Computed values

Calculations on the (10-10) surface of Hf5Al3C in P63/mcm with r2SCAN meta-GGA yield a surface energy σ of 1.86 J/m2. Calculations on a (112)-oriented surface of ScHf3 in Cmcm, No. 63 with r2SCAN meta-GGA yield a surface energy σ of 1.99 J/m2. Calculations on MgTi3 in P63/mmc, No. 194 with DFT (PBEsol) yield a ρ_calc of 4.00 g/cm³, an energy above the convex hull of competing phases of 173 meV/atom and a density of states at the Fermi level of 1.75 per eV per atom. Calculations on Mg3TeO6 in R-3, No. 148 with r2SCAN with the gap of HSE06, with independent particles yield an extinction coefficient k of the film at 365 nm of 0.00 and a film RI at 365 nm of 1.80. With r2SCAN meta-GGA, we obtain for CaRh2Si in Pnma a maximum zone-center phonon frequency without the nonanalytic correction of 360 cm⁻¹, a lowest optical phonon frequency of 51 cm⁻¹ and a vibrational frequency of calcium moving in phase with its own copies of 205.5 cm⁻¹. With r2SCAN meta-GGA, we obtain for a (001)-oriented surface of Cu2InBSe4 in I-42m, No. 121 (remark: may be polar) a surface energy σ of 1.13 J/m2. With r2SCAN+rVV10, we obtain for a (210)-oriented surface of orthorhombic MgSnN2 a surface energy σ of 2.04 J/m2. With r2SCAN meta-GGA, we obtain for ordered Mg0.2Cd0.8Te in I-4, No. 82 a calculated Kane energy at the minimum direct band gap of 11.87 eV. With r2SCAN meta-GGA, we obtain for Cu2ZnSnSe2S2 in C2, No. 5 a net magnetic moment μ of 0.00 Bohr magnetons per atom. Calculations on TiCu5 in P-62m, No. 189 (spin-orbit: if heavy) with r2SCAN meta-GGA yield a r2SCAN logarithmically averaged phonon energy ħω_log, with the spin-orbit coupling correction if any of 18.7 meV, a clean-limit London penetration depth (r2SCAN, with any spin-orbit correction) of 53 nm, a r2SCAN superconducting coherence length in the clean limit, including any spin-orbit correction of 1104 nm and a r2SCAN λ⟨ω²⟩ with spin-orbit correction where applied of 189 meV². With r2SCAN+rVV10, we obtain for a (001)-oriented surface of PbHfS3 in Pnma, No. 62 an ionization potential (IP) of 5.84 eV. With r2SCAN meta-GGA, we obtain for Zr3Ga2 in P4/mbm, No. 127 a net magnetic moment μ of 0.00 Bohr magnetons per atom. With r2SCAN+rVV10, we obtain for the (11-1) surface of LiBaB3S6 in Cc a surface energy σ of 0.40 J/m2. Calculations on TiTa2C in Cmmm, No. 65 with r2SCAN meta-GGA yield a formation energy of -0.39 eV per atom. With derived from Berry phases for the Born charges (r2SCAN+U), we obtain for Gd4Mo4O11 in Pbam, No. 55 a largest principal value of Z*(Mo) of 3.51 e. With r2SCAN meta-GGA, we obtain for a (20-1)-oriented surface of Pd5Te2 in C2/m, No. 12 a WF of 4.75 eV. With r2SCAN meta-GGA, we obtain for a (-112)-oriented surface of ZrGe4O10 in P-1, No. 2 a surface energy σ of 1.06 J/m2. With vdW-DF-cx, we obtain for GeAs2Se4 in R-3m, No. 166 a net magnetic moment μ of 0.00 Bohr magnetons per atom. Calculations on Na4AgF5 in Immm, No. 71 with r2SCAN meta-GGA yield a shear modulus of elasticity of 27 GPa and a Young's modulus E of 69 GPa. Calculations on Sr3Co(CN)3 in P63/m, No. 176 with r2SCAN meta-GGA yield a formation energy of -0.73 eV per atom. Calculations on chalcopyrite-type NaPN2 with PBEsol, with HSE06's band energies yield an electron mobility weighted by the density-of-states effective mass to the power 3/2 of 38 cm²/Vs, a μ(m*_DOS/m_0)^(3/2) for holes of 110 cm²/Vs, an ab-plane hole mobility μ_h for tetragonal, trigonal or hexagonal symmetry of 6 cm²/Vs, a mobility of electrons along the unique axis c of a uniaxial crystal of 46 cm²/Vs and an ambipolar charge-carrier mobility (μ_amb) of 10.5 cm²/Vs. Calculations on YPb3 in Pm-3m, No. 221 with r2SCAN meta-GGA yield a bulk modulus B_0 of 55 GPa. Calculations on Sr3InP3 in Pnma, No. 62 with HSE06 hybrid DFT yield a calculated E_g of 1.43 eV.